First-principles data

We ran r2SCAN meta-GGA on the recoil ejection of F from the surface of initially bare TiN(100), then modified (N replaced by 3 F: 5.6 per nm²) (PKA: F with 1 F–Ti bond to the surface, depth from topmost atom: 0.02 Å, direction: outward normal, cell: 0.71 nm², temperature: 0 K) and found that its r(F–Ti) of the bond to the substrate prior to the kick is 1.79 Å, its Bader partial charge on the recoil fluorine atom before it is kicked is -0.63 e and its mean partial charge from Bader analysis on the titanium attached to it before momentum transfer is 2.07 e.